First-principles data

Within RPBE, layered perovskite Sr₂MoO₄ is found to have a density of states within about 0.2 eV of the Fermi level of 0.349 states/eV per atom.